Calculated properties

Compound  Case  Functional  Remark  Mean nearest-neighbor distance of Mg [Å]  Shortest nearest-neighbor distance of Mg [Å]  Longest nearest-neighbor distance of Mg [Å]  Displacement of Mg from the lattice site [Å]  Mean nearest-neighbor distance of the replaced atom in the undoped host [Å]
heavily Mg-doped GaN (P6₃mc) at a doping level of 9.2×10²⁰ cm⁻³ (2.08% of Ga replaced)  periodic array of neutral dopants, at the undoped r2SCAN lattice, site symmetry 3m  r2SCAN  not checked against measurements  2.031  2.029  2.038  0.01  1.948